Computed values

cubic V₆AlSb (Pm3̄, no. 200) was studied in WC (remark: doubtful: it includes the strain energy of another functional's geometry), where its ΔE_f equals -0.16 eV per atom.
CsK4F5 (C2/m) was studied in PET-MAD-S 1.6+D3(BJ) (machine-learned potential), where its ΔE_f equals -2.98 eV per atom.
monoclinic Ba₂Ag₅LaSe₅S (Cm, no. 8) was studied in PBEsol, where its ΔE_f equals -1.04 eV per atom.
Within LAK, cubic K₂VMnF₆ (Fm3̄m, no. 225) is found to have a ΔE_f of -3.23 eV per atom.